Simulation summary

crystal, case, method, remark, result
lanthanum–tantalum neutral-atom pair in isolation, "ΔE = E_pair − ΣE_atom, lowest electronic state identified", scalar-relativistic MP2, "not checked against measurements; lacks spin-orbit coupling, which matters here", interaction energy (2.2 Å apart) -3.321 eV
magnesium–palladium neutral-atom pair in isolation, "ΔE = E_pair − ΣE_atom, lowest electronic state identified", scalar-relativistic Hartree-Fock, not checked against measurements, interaction energy (1.8 Å apart) 2.102 eV; interaction energy (2 Å apart) 0.435 eV; interaction energy (2.2 Å apart) -0.210 eV
zinc–molybdenum neutral-atom pair in isolation, "ΔE = E_pair − ΣE_atom, lowest electronic state identified", scalar-relativistic Hartree-Fock, not checked against measurements, interaction energy (2.2 Å apart) 1.779 eV; interaction energy (2.4 Å apart) 0.864 eV; interaction energy (2.6 Å apart) 0.410 eV
osmium–lead neutral-atom pair in isolation, "ΔE = E_pair − ΣE_atom, lowest electronic state identified", scalar-relativistic LDA, "not checked against measurements; lacks spin-orbit coupling, which matters here", interaction energy (2 Å apart) -0.453 eV; interaction energy (2.2 Å apart) -3.600 eV; interaction energy (2.4 Å apart) -4.481 eV
lithium–cesium neutral-atom pair in isolation, "ΔE = E_pair − ΣE_atom, lowest electronic state identified", scalar-relativistic LDA, not checked against measurements, interaction energy (0.1 Å apart) 10927.7 eV; interaction energy (0.125 Å apart) 7563.9 eV; interaction energy (0.15 Å apart) 5536.0 eV; interaction energy (0.2 Å apart) 3277.3 eV; interaction energy (0.25 Å apart) 2074.5 eV; interaction energy (0.3 Å apart) 1377.7 eV
nickel–rhenium neutral-atom pair in isolation, "ΔE = E_pair − ΣE_atom, lowest electronic state identified", scalar-relativistic CCSD(T), "not checked against measurements; lacks spin-orbit coupling, which matters here; less sure, as one determinant describes the pair poorly", interaction energy (1 Å apart) 141.1 eV; interaction energy (1.8 Å apart) 1.189 eV; interaction energy (2 Å apart) -0.550 eV
an isolated pair of neutral Cl and Zr atoms, "lowest electronic state found, relative to the separate atoms", scalar-relativistic PBE0, not checked against measurements, interaction energy (0.25 Å apart) 7467.6 eV; interaction energy (0.3 Å apart) 4892.6 eV; interaction energy (0.35 Å apart) 3402.6 eV; interaction energy (0.4 Å apart) 2437.7 eV; interaction energy (0.45 Å apart) 1735.4 eV; interaction energy (0.5 Å apart) 1263.8 eV
beryllium–bromine neutral-atom pair in isolation, "ΔE = E_pair − ΣE_atom, lowest electronic state identified", scalar-relativistic LDA, not checked against measurements, interaction energy (0.8 Å apart) 75.23 eV; interaction energy (0.9 Å apart) 49.23 eV; interaction energy (1 Å apart) 31.54 eV; interaction energy (1.1 Å apart) 19.22 eV; interaction energy (1.2 Å apart) 10.73 eV; interaction energy (1.3 Å apart) 5.021 eV
titanium–technetium neutral-atom pair in isolation, "ΔE = E_pair − ΣE_atom, lowest electronic state identified", scalar-relativistic Hartree-Fock, not checked against measurements, interaction energy (0.6 Å apart) 919.6 eV; interaction energy (0.7 Å apart) 532.4 eV; interaction energy (0.8 Å apart) 302.9 eV; interaction energy (0.9 Å apart) 176.1 eV; interaction energy (1 Å apart) 105.2 eV; interaction energy (1.1 Å apart) 63.93 eV
phosphorus–nickel neutral-atom pair in isolation, "ΔE = E_pair − ΣE_atom, lowest electronic state identified", scalar-relativistic r2SCAN, not checked against measurements, interaction energy (1.8 Å apart) -2.190 eV
an isolated pair of neutral H and O atoms, "lowest electronic state found, relative to the separate atoms", scalar-relativistic Hartree-Fock, not checked against measurements, interaction energy (0.05 Å apart) 1739.9 eV; interaction energy (0.07 Å apart) 1127.7 eV; interaction energy (0.1 Å apart) 692.6 eV; interaction energy (0.125 Å apart) 500.8 eV; interaction energy (0.15 Å apart) 378.1 eV; interaction energy (0.2 Å apart) 231.5 eV
an isolated pair of neutral O and Ru atoms, "lowest electronic state found, relative to the separate atoms", scalar-relativistic LDA, not checked against measurements, interaction energy (0.15 Å apart) 11489.9 eV; interaction energy (0.2 Å apart) 6720.1 eV; interaction energy (0.25 Å apart) 4195.7 eV; interaction energy (0.3 Å apart) 2731.2 eV; interaction energy (0.35 Å apart) 1852.7 eV; interaction energy (0.4 Å apart) 1306.3 eV